1. Al2SbBi (P-4m2, no. 115): PET-OMAD-S (machine-learned potential) bulk modulus K 47 GPa
2. NaLi2ScP2 (P-3m1): PBEsol bulk modulus K 38 GPa
3. Ga2Al4P3As3 (P3m1, no. 156): GFN1-xTB (tight binding) bulk modulus K 67 GPa
4. Sc4AsN3 (Pm-3m, no. 221): PET-OMAD-S (machine-learned potential) bulk modulus K 149 GPa
5. Y2SbO2 (I4/mmm): PBEsol bulk modulus K 80 GPa
6. Mg2Zr2Hg (I4/mmm, no. 139): PBEsol bulk modulus K 71 GPa
7. Ba4MnZn3Ge4 (I-42m, no. 121): PET-OMat-S (machine-learned potential) bulk modulus K 33 GPa
8. CsNa4H5 (C2/m, no. 12): PBEsol bulk modulus K 15 GPa
9. Sr2LiSi (Amm2, no. 38): MACE-MPA-0 (machine-learned potential) (remark: doubtful: it relaxed to a cell whose proportions differ from the given one's by over 8%) bulk modulus K 29 GPa
10. MgMoAu2 (P4/mmm, no. 123): PBEsol bulk modulus K 152 GPa
11. Ni2CuAl3 (P-3m1, no. 164): MACE-MPA-0 (machine-learned potential) bulk modulus K 158 GPa
12. La2RuTe (R-3m, no. 166): PET-OMat-S (machine-learned potential) bulk modulus K 59 GPa